Within PBEsol (partly with r²SCAN force constants) + T-matrix and Boltzmann transport, Sn_{As} in aluminium arsenide (charge -1, no free-carrier scattering, 1e20 defects/cm³) (remark: the same calculation in r2SCAN missed its lab check on dopants that give free carriers; the defect's scattering is probably a little low) is found to have a phonon heat conductivity at a temperature of 200 K of 51.5 W/(m·K), a phonon heat conductivity at a temperature of 400 K of 28.1 W/(m·K) and a phonon heat conductivity at a temperature of 600 K of 19.3 W/(m·K). Within r²SCAN + T-matrix and Boltzmann transport, the antimony monovacancy (V_Sb) in aluminium antimonide (charge +3, no free-carrier scattering, 1e20 defects/cm³) (remark: this method missed its lab check on dopants that give free carriers; the defect's scattering is probably a little low; a lower structure may have been missed; this charge state may not be the stable one) is found to have a phonon heat conductivity at a temperature of 200 K of 16.3 W/(m·K), a phonon heat conductivity at a temperature of 400 K of 11.0 W/(m·K) and a phonon heat conductivity at a temperature of 600 K of 8.67 W/(m·K). Within HSE06 (partly with r²SCAN force constants) + T-matrix and Boltzmann transport, La_{Mg} in magnesium monoxide (charge +1, no free-carrier scattering, 1e20 defects/cm³) (remark: the same calculation in r2SCAN missed its lab check on dopants that give free carriers; the defect's scattering is probably a little low) is found to have a phonon heat conductivity at a temperature of 200 K of 47.5 W/(m·K), a phonon heat conductivity at a temperature of 400 K of 27.5 W/(m·K) and a phonon heat conductivity at a temperature of 600 K of 19.0 W/(m·K). Li_{In} in indium monoarsenide (charge -2, no free-carrier scattering, 1e20 defects/cm³) was studied in PBEsol (partly with r²SCAN force constants) + T-matrix and Boltzmann transport (remark: the same calculation in r2SCAN missed its lab check on dopants that give free carriers; the defect's scattering is probably a little low; the change in the bonds probably reaches beyond the atoms calculated; the host's gap nearly or wholly closes in this functional), where its phonon heat conductivity at a temperature of 200 K equals 14.1 W/(m·K), its phonon heat conductivity at a temperature of 400 K equals 8.09 W/(m·K) and its phonon heat conductivity at a temperature of 600 K equals 5.61 W/(m·K).